First-principles data

PBE gives a (110)-oriented surface of Cs2TlFeF6 (cesium thallium iron fluoride) [Fm-3m, no. 225] (9.9 Å film) an IP of 5.22 eV. PBE predicts that the (001) surface of diamond-cubic Ge [Fd-3m] (14.4 Å film, hydrogen-capped) has an IP of 4.55 eV. HSE06@PBE gives the (010) surface of GeSiO4 [P21/c] (4.4 Å film) an IP of 10.03 eV. HSE06@PBE predicts that a (010)-oriented surface of demicheleite-(I) (BiSI) (6.2 Å film) has an IP of 6.13 eV. When BiSI (Pnma) is measured, the ionisation energy is 6.1 eV (approximate, BiOI contamination on sample surface).